Calculated properties

* bare Cu(111) versus amorphous Si2N2O with 1.7 NH2, 3.4 OH and 3.4 NH per nm², initial uptake of HfCl4 with no inhibitor, precursor at 10 Pa: transition-state theory on optB88-vdW//r²SCAN+rVV10 (no better than guessing on published processes) (remark: r2SCAN+rVV10 missed its lab check on sticking probabilities; first steps on ideal surfaces, not a film's selectivity; one patch of a glass that a learned potential made; the limits are for a further step that takes 1 s or no time; the slab has a lower form; this approach missed its lab check on selectivity; uptake on Si2N2O may be too high) lower limit of log10 of the uptake-rate ratio Cu(111)/Si2N2O at 150 °C -8.1, lower limit of log10 of the uptake-rate ratio Cu(111)/Si2N2O at 250 °C -9.6, lower limit of log10 of the uptake-rate ratio Cu(111)/Si2N2O at 350 °C -10.6, upper estimate of log10 of the uptake rate on Cu(111) relative to Si2N2O at 150 °C 0.0, upper estimate of log10 of the uptake rate on Cu(111) relative to Si2N2O at 250 °C 0.0, upper estimate of log10 of the uptake rate on Cu(111) relative to Si2N2O at 350 °C 0.0